Ru 5-atom cluster on α-cristobalite SiO2(101) with 4.9 Cl per square nanometre, lowest form found, unreacted with the surface / DFT-PBEsol (remark: the same calculation in r2SCAN+rVV10 missed its lab check; may include a change of the surface itself; rests on an intact structure that is metastable against reacting with the surface; the heaped form may be barely stable, or a saddle) / cluster binding energy per atom vs. separated adatoms on the surface (positive = bound) 2.79 eV / E_(N−1) + E1 − EN (adsorbed clusters and isolated adatom) 4.46 eV
hydroxylated bixbyite-phase Y2O3(111) with 3.1 × 10¹⁴ bridging OH per cm², band of the bend of OH bonded to three Y (the higher in wavenumber of 2 such; one mode per cell) at the reacting site after the step O-H* + MoO2Cl2 → O-MoO2Cl* + HCl, 1.9 nm² cell / r²SCAN+rVV10 (remark: not checked against measurements; the product may have lower forms) / IR band intensity per simulation cell (electric field along the surface normal) 1.7 km/mol
H_i defect in amorphous Sn-Zn oxide, cation ratio Sn:Zn = 1:2, 154-atom sample no. 3, Fermi level at the conduction band minimum, against ½H2 / HISS (remark: a learned potential made the glass; the activation energy is too high, to judge by measurements on In-Ga-Zn oxides) / E_f + Em (lowest formation energy, long-range migration barrier), q = +1 0.69 eV
cassiterite (SnO2), Pt_Sn center, net spin 1 μB at charge +1 and 0 μB at charge 0 / HISS (remark: such values missed their lab check) / E(q = +1, Req of q = 0) − E(q = +1, Req of q = +1) 0.77 eV / SHR in charge state +1, from the geometry of charge state 0 13 / effective phonon energy at charge +1, +1/0 configuration coordinate 52 meV / E(q = 0, Req of q = +1) − E(q = 0, Req of q = 0) 0.84 eV / SHR in charge state 0, from the geometry of charge state +1 14 / effective phonon energy at charge 0, +1/0 configuration coordinate 56 meV
β-Ga2O3, In_Ga-Si_Ga, charge +1, on the Ga site with 6 O at 1.94 to 2.07 Å and the Ga site with 4 O at 1.84 to 1.87 Å / DFT-r2SCAN (remark: such values missed their lab check) / defect-induced change in the 1s binding energy of one oxygen atom 3.2 Å from the center of the defect (initial-state model, relative to the perfect crystal) 0.23 eV / defect-induced change in the 1s binding energy of one oxygen atom 3.3 Å from the center of the defect (initial-state model, relative to the perfect crystal) 0.29 eV / defect-induced change in the 1s binding energy of one oxygen atom 3.7 Å from the center of the defect (initial-state model, relative to the perfect crystal) 0.18 eV
α-Al2O3, C_O-Cu_i, in its lowest form at each charge / DFT-HSE06 (remark: the supercell may bias an open shell's anisotropy; not checked against measurements) / minimum principal component of the elastic dipole tensor for q = 0 (positive = expansive) 19.1 eV / P2 (q = 0), elastic dipole tensor eigenvalue with P1 ≤ P2 ≤ P3 (positive for expansion) 22.9 eV / largest principal value of the elastic dipole tensor in charge state 0 (positive for lattice expansion) 33.6 eV
polar orthorhombic (Pca21) ZrO2 with uncompensated vacancies on 3.12% of the O sites, clamped to the polar phase's (111) plane at -2% biaxial strain, in its own lowest orientation, Zr32O62 cell / HSE06 on r²SCAN+rVV10 geometries (remark: not checked against measurements) / offset of the highest occupied level from that of the polar Pca2_1 film, aligned at the anions 0.00 eV / CBO with respect to the polar Pca21 film, aligned at the anions 0.00 eV
the reaction Al(CH3)2* → Al(CH3)* + CH3* on Al/Rh-terminated RhAl(110) precovered with 9.9 Al per nm², 1.01 nm² cell / optB88-vdW//rev-vdW-DF2 (remark: this method puts whole depositions too far uphill) / reaction energy for separately adsorbed reactants and products -1.01 eV